| Crystal | Space group | Method | Result |
|---|---|---|---|
| In$_2$Al$_3$P$_5$ | Imm2 | BLYP+D3(BJ) | theoretical minimum direct energy gap 1.815 eV |
| SrNiSi | P4/nmm | PBEsol+DMFT | largest paramagnetic-state d-shell local moment at long times 0.058 μ_B; highest instantaneous on-site magnetic moment of the d electrons 0.968 μ_B; mass enhancement m*/m 1.111 |